compound, symmetry, system, experimental value, method, remark, result
Na5YO4, Pbca, (101) surface, -, r²SCAN, -, surface energy per unit area 0.7 J m-2
KAgCO3 (potassium silver carbonate), "Ibca, orthorhombic", -, -, r²SCAN+rVV10, -, bulk modulus 46 GPa
TiICl2, "P-1, triclinic", -, -, r²SCAN+U+rVV10, the magnetic order is undecided, maximum local magnetic moment 0.84 Bohr magnetons; magnetization 0.10 T; energetic preference for ferromagnetism over the lowest-lying alternative ordering 0.0 meV per magnetic atom
Cd4ZnS5, "R3m, rhombohedral", -, -, DD-RSH-CAM with spin-orbit coupling, -, calculated Eg 2.8 eV
AgCuCdSiTe4, I-4, -, -, r²SCAN, -, D_calc 5.74 g cm⁻³; energy relative to competing phases 5 meV per atom; cohesive energy 2.93 eV per atom
HfSiO4, I41/amd, -, -, r²SCAN, -, largest principal value of the r2SCAN BTE lattice thermal conductivity tensor at room temperature 22.16 W/m-K
monoclinic Cu2SiS3, "Cc, monoclinic", -, -, r²SCAN+rVV10, -, largest principal value of the r2SCAN BTE lattice thermal conductivity tensor at room temperature 5.45 W/m-K
In5Te6, "C2/m, monoclinic", (1 0 -1) slab, -, r²SCAN+rVV10, -, workfunction 4.7 eV
Mg2SeS, "P-4m2, tetragonal", -, -, r²SCAN's bands fitted to HSE06's (with spin-orbit coupling), -, band gap used in the calculation (HSE06 with spin-orbit coupling) 3.70 eV
MgSO4, Cmcm, "temperature: 300, mass of: Mg, mass: 58.7", -, "Boltzmann equation in r²SCAN+U+rVV10, with Mg's mass set to 58.7", -, "lattice thermal conductivity along the most conductive direction at room temperature from the Boltzmann transport equation (r2SCAN+U, atomic mass of one element changed) 10.50 W/m-K; lattice thermal conductivity along the least conductive direction at room temperature (BTE, r2SCAN+U, atomic mass of one element modified) 6.76 W/m-K; κL,max/κL,min at room temperature with the mass of one element modified (r²SCAN+U, BTE) 1.55; average isotopically pure lattice thermal conductivity at room temperature (BTE, r2SCAN+U, atomic mass of one element modified) 8.28 W/m-K; average phonon linewidth-to-frequency ratio at room temperature from the r2SCAN+U Boltzmann transport equation with the mass of one element modified 1.47 %; interband tunnelling share of the lattice thermal conductivity at room temperature (Boltzmann equation, r²SCAN+U, modified mass for one element) 3.22 %"
InGeTe3, "R-3, rhombohedral", -, -, GGA-PBEsol, -, static dielectric constant ε0 23
Rb2Te3, "Pnma, orthorhombic", -, -, HSEsol, -, calculated Eg 1.3 eV
SrCl2·6H2O, "P321, trigonal", -, -, HSE06 with spin-orbit coupling, -, valley splitting at the valence band maximum (HSE06) 0.000 meV; proportion of Rashba-type spin texture at the CB edge calculated with HSE06 0.00 %; HSE06 Rashba fraction of the VBM spin texture 0.00 %
Bi2Ge3O9, "P6_3/m, hexagonal", -, -, Boltzmann equation in r²SCAN, -, off-diagonal share of the lattice thermal conductivity at room temperature from r2SCAN Boltzmann transport 34.98 %; ratio of maximum to minimum directional lattice thermal conductivity at room temperature from the Boltzmann transport equation with the r2SCAN functional 1.06; r2SCAN BTE phonon thermal conductivity κph in the direction of poorest heat conduction at room temperature 0.94 W/m-K; average phonon broadening relative to mode frequency at room temperature from the BTE with the r2SCAN functional 6.63 %; average lattice thermal conductivity at room temperature from the Boltzmann transport equation with r2SCAN 0.97 W/m-K
Ag2HgSnSe4, Pmn21, -, -, r²SCAN+rVV10, -, visible light transmittance of a film 10 nm thick 58 %; −ε1/ε2 at 633 nm 0.00; R(633 nm) 28 %; polarization contrast in reflectance at 633 nm 3 points; a* minus b* in the CIE L*a*b* colour space 5.7
NaZnP, "P4/nmm, tetragonal", -, -, r²SCAN, -, calculated smallest direct gap 1.21 eV
wurtzite-stannite copper zinc germanium sulfide, -, -, -, ensemble Monte Carlo (on r²SCAN's valleys corrected by HSE06), -, electron drift velocity under an applied field of 100 kV/cm 1.04 10⁷ cm/s
Be2Ge2As3P, "C2, monoclinic", -, -, "PBEsol, with HSE06's band energies", -, "τm (electrons) 110 fs; μn from full matrix elements, maximum over axes 600 cm²/Vs; n-type Seebeck coefficient magnitude predicted by that model for 10¹⁸ carriers/cm³ 360 μV K⁻¹; n-type density-of-states effective mass from HSE06 bands 0.52 m_0; relative contribution of acoustic modes to the resistivity of holes, to the nearest 5% 15 %; momentum scattering time of holes 160 fs"
Co8N, Fm-3m, -, -, r²SCAN, -, bulk modulus 221 GPa
Y3Pt2Ga9, "Immm, orthorhombic", -, -, r²SCAN, -, bandwidth of hyperbolic dispersion 0.00 eV; C*ab 1; L* colour parameter 80; a* (redness/greenness) 1; CIELAB yellow-blue coordinate b* 0.3; lowest principal plasma energy 2.77 eV
Mg5O2(AsO4)2, "P-1, triclinic", -, -, r²SCAN+U, -, formation energy per atom -2.4 eV per atom
tetragonal thallium monoselenide, "I4/mcm, tetragonal", (3 0 1) slab, -, r²SCAN+rVV10, -, surface energy per unit area 0.4 J m-2
Zn3BeO4, I-42m, -, -, r²SCAN, -, "largest e33 over all crystal orientations 0.85 C m⁻²; d33,max 4.8 pC/N; maximum piezoelectric voltage constant g33 57.2 mV m/N; max. piezoelectric shear coefficient d_shear 8.5 pC/N; dh 0.0 pC/N; maximum electromechanical coupling coefficient k_t² 3.2 %"
NbO(AsO4), "P4/n, tetragonal", -, -, DD-RSH-CAM with spin-orbit coupling, -, calculated lowest direct band-to-band transition energy minus band gap in DD-RSH-CAM 0.23 eV
Ga3SiCN3, "P3m1, trigonal", -, -, r²SCAN+rVV10, -, shear modulus 131 GPa; Young's modulus 325 GPa
SrGaTaO5, "C2/c, monoclinic", temperature: 300, -, Boltzmann equation in the hybrid HSE06, -, "average lattice thermal conductivity at room temperature from the Boltzmann transport equation (HSE06) 4.57 W/m-K; smallest eigenvalue of κ_lat (HSE06, phonon BTE, T = 300 K) 3.65 W/m-K; κL,max/κL,min at room temperature (HSE06, BTE) 1.61; average phonon linewidth-to-frequency ratio at room temperature from the Boltzmann transport equation with HSE06 2.44 %; coherence fraction κC/κL at room temperature (HSE06, BTE) 9.30 %"
MnCoGa, "P3m1, trigonal", -, -, r²SCAN, -, formation energy per atom -0.2 eV per atom
CuAu-ordered copper indium sulfide, "P-4m2, tetragonal", -, CuInS2 (I-42d): band gap = 1.57 eV, HSE, -, calculated Eg 1.2 eV
Y2TeS2, Immm, -, -, "AMSET without the carriers' screening of phonons (r²SCAN's bands fitted to HSE06's, with spin-orbit coupling)", -, "AMSET electron drift mobility at T = 900 K 6 cm²/Vs; AMSET-calculated power factor (PF) at 900 K, maximised over electron concentration 13.1 μW/(cm K²); AMSET-predicted Seebeck coefficient α at 900 K for 10¹⁹ cm⁻³ electron doping -477 μV K⁻¹; maximum n-type thermoelectric figure of merit at 900 K for an assumed κL 0.67; AMSET electron mobility along the second-best axis at 900 K 5 cm²/Vs; 1/τ_POP (electrons, pure crystal, 900 K) 405.9 per ps"
Y2SiSe, "I4_1/amd, tetragonal", (0 0 1) slab, -, r²SCAN, -, workfunction 3.8 eV
Sr5Bi2O2, "P4/mmm, tetragonal", -, -, r²SCAN+rVV10, -, formation energy per atom -2.0 eV per atom
DyScSb, "P4/nmm, tetragonal", -, -, r²SCAN, -, bulk modulus 75 GPa